DFT results

Ni at the Σ9 (114)[1-10] symmetric tilt grain boundary in fcc Cu, 0.92 solute atoms per nm² | RPBE (remark: the same calculation in r2SCAN missed its lab check; a lower structure may exist; the solute's site lies off the boundary plane) | most negative segregation energy among the sites, from the most stable site in bulk Cu (negative = attractive): 0.00 eV